r²SCAN gives Cr2FeIr8 in No. 12 an electronic density of states N(EF) with SO coupling of 0.76 per eV per atom and a cohesive energy Ec including the spin-orbit interaction of 5.86 eV/atom.
r²SCAN gives Hf2Pd9Zn in No. 123 an electronic density of states N(EF) with SO coupling of 0.49 per eV per atom.
r²SCAN gives HfNbNiGe2 in No. 12 an electronic density of states N(EF) with SO coupling of 0.46 per eV per atom.
r²SCAN predicts that CrAu8 in I4/mmm has an electronic density of states N(EF) with SO coupling of 0.30 per eV per atom.
r²SCAN predicts that YHfAs2 in No. 166 has an electronic density of states N(EF) with SO coupling of 0.39 per eV per atom.
r²SCAN predicts that La3Pt4Al4 in No. 71 has an electronic density of states N(EF) with SO coupling of 0.45 per eV per atom and a cohesive energy Ec including the spin-orbit interaction of 5.40 eV/atom.
r²SCAN predicts that SmAu3Al7 in R-3c has an electronic density of states N(EF) with SO coupling of 0.18 per eV per atom.
r²SCAN predicts that Y2Pt9Ge in No. 123 has an electronic density of states N(EF) with SO coupling of 0.58 per eV per atom.
r²SCAN predicts that Hf6Fe5Ni in No. 71 has an electronic density of states N(EF) with SO coupling of 0.38 per eV per atom and a cohesive energy Ec including the spin-orbit interaction of 5.50 eV/atom.
r²SCAN predicts that Ta5W in No. 65 has an electronic density of states N(EF) with SO coupling of 1.10 per eV per atom and a cohesive energy Ec including the spin-orbit interaction of 7.56 eV/atom.
r²SCAN gives MnPd2Au in No. 225 an electronic density of states N(EF) with SO coupling of 0.24 per eV per atom.
r²SCAN predicts that BiCu6Se6 in No. 62 has an electronic density of states N(EF) with SO coupling of 0.29 per eV per atom.
r²SCAN gives Sr8In2Sn in C2/m an electronic density of states N(EF) with SO coupling of 0.36 per eV per atom.
r²SCAN gives Mg2Au3Ga2 in No. 12 an electronic density of states N(EF) with SO coupling of 0.25 per eV per atom.
r²SCAN gives Ba2MgPt2 in No. 72 an electronic density of states N(EF) with SO coupling of 0.44 per eV per atom.
r²SCAN predicts that LaCoSn in C2/m has an electronic density of states N(EF) with SO coupling of 0.47 per eV per atom.